crystal  symmetry  case  method  remark  highest thermodynamically stable charge state [e]  lower end of the stable charge-state range [e]
corundum (aluminium oxide)  -  interstitial W atom (W_i)  r²SCAN with HSE06 band edges  a lower state may be missing  6  -2
zinc(II) selenide (ZnSe)  -  Ge substituting for Zn (Ge_Zn)  r²SCAN with HSE06 band edges  a further charge may be stable  2  0.00
Al3 N4 Y1  #8  Zr substituting for Y (Zr_Y), an ordered alloy  HSE06  a lower state may be missing; a further charge may be stable; this method missed its lab check  1  0.00
α-SnO  P4/nmm  Li on Sn's site  r²SCAN+rVV10 with HSE06 band edges  this method missed its lab check  0.00  -1